Crystal, Space group, System, Theory, Remark, Result
PdNiGeSi, Pmn21, "(010) surface, 5.7 Å film", r2SCAN, -, electronic density of states near the Fermi level (within about 0.2 eV) 0.487 states/eV per atom
CN3Nb2V2, Cm, -, r2SCAN, -, electronic density of states near the Fermi level (within about 0.2 eV) 0.431 states/eV per atom
vacancy-ordered double perovskite Cs2WCl6, Fm-3m, "(110) surface, 14.3 Å film", r2SCAN, -, electronic density of states near the Fermi level (within about 0.2 eV) 1.540 states/eV per atom
Li4RhH4 (lithium rhodium hydride), I4/m, "(001) slab, 8.0 Å thick layer", PBE, -, electronic density of states near the Fermi level (within about 0.2 eV) 0.178 states/eV per atom
MnP-type GePt, Pnma, "(010) slab, 7.4 Å thick layer", LDA, -, electronic density of states near the Fermi level (within about 0.2 eV) 0.407 states/eV per atom
WMoSi4 (tungsten molybdenum silicide), C2/m, "(100) slab, 15.7 Å thick layer", optB88-vdW, -, electronic density of states near the Fermi level (within about 0.2 eV) 0.281 states/eV per atom
IrMoO5 (iridium molybdenum oxide), Amm2, "(010) slab, 7.9 Å thick layer", PBE, -, electronic density of states near the Fermi level (within about 0.2 eV) 0.334 states/eV per atom
Te, -, "slab cut parallel to the (001) plane, roughly 10 angstroms thick", r2SCAN, doubtful, electronic density of states near the Fermi level (within about 0.2 eV) 0.590 states/eV per atom
HfTiSi2 (hafnium titanium silicide), P21/m, "(010) slab, 3.7 Å thick layer", LDA, -, electronic density of states near the Fermi level (within about 0.2 eV) 0.748 states/eV per atom
CMo3P2, R32, -, r2SCAN, -, electronic density of states near the Fermi level (within about 0.2 eV) 0.433 states/eV per atom
intermetallic AuZn, P63/mmc, "(10-10) slab, 10.2 Å thick layer", rev-vdW-DF2, -, electronic density of states near the Fermi level (within about 0.2 eV) 0.165 states/eV per atom
Mn, Fm-3m, -, WC, doubtful, electronic density of states near the Fermi level (within about 0.2 eV) 1.477 states/eV per atom; ⟨vF⟩ 4.014 10⁵ m/s